Task: estimate the r2SCAN+rVV10 result for LaBiOTe$_2$ [P4/nmm].
Answer: C11 110 GPa, C12 48.4 GPa, C13 33.0 GPa, C33 65.3 GPa, C44 4.4 GPa and C66 62.5 GPa

Task: estimate the r2SCAN meta-GGA result for CaRuAsF [P4/nmm].
Answer: reflectivity for light of wavelength 450 nm 38 %, reflectivity for light of wavelength 550 nm 49 %, reflectivity for light of wavelength 633 nm 42 % and reflectivity for light of wavelength 650 nm 40 %